First-principles data

r2SCAN ΔSCF on r2SCAN+rVV10 geometries predicts that a surface W atom (bonded to 10 W, and to N of the adsorbate; 0.2 Å above the adsorbate-free surface's top heavy atom) beside intact adsorbed HfCp(NMe2)3 on clean W(110) surface (coverage 0.88 × 10¹⁴ cm⁻²) (remark: its lab check passed, but had no case like this; partly dissociated, with a bond stretched by over 18%) has a W 4f7/2 core-level binding energy (CLBE, Fermi-level reference, aligned to one measured peak) of 31.30 eV, a W 4f7/2 relative binding energy (substrate line set to zero) of -0.10 eV, an initial-state component of the W 4f7/2 binding energy shift with respect to the substrate line of 0.06 eV and a core-hole screening contribution to the W 4f7/2 BE shift relative to the substrate signal of -0.16 eV.
RPBE ΔSCF on r2SCAN+rVV10 geometries gives a W atom (in F5W; bonded to 5 F, and to 3 Pd of the surface) of the adsorbed product of the step WF6 → WF5* + F* on clean Pd(111) surface (coverage 0.95 × 10¹⁴ cm⁻²) (remark: its lab check passed, but had no case like this; its calibration, in a metal, may not carry over; the product may have lower forms; less sure for a transition metal in a compound) a W 4f7/2 core-level binding energy (CLBE, Fermi-level reference, aligned to one measured peak) of 34.12 eV.
RPBE ΔSCF on r2SCAN+rVV10 geometries predicts that a W atom (bonded to 5 Cl, and to 3 Ir of the surface) of intact adsorbed WCl5 on clean Ir(111) surface (coverage 0.98 × 10¹⁴ cm⁻²) (remark: its lab check passed, but had no case like this; its calibration, in a metal, may not carry over; about the mean of a spin-split line; less sure for a transition metal in a compound) has a W 4f7/2 core-level binding energy (CLBE, Fermi-level reference, aligned to one measured peak) of 32.39 eV.